First-principles data

r²SCAN run on Sc4NTe3 [Cmmm] finished: calculated band gap = 0.00 eV
r²SCAN+rVV10 run on Na2GaPaS5 [Cmc21] finished: calculated band gap = 1.32 eV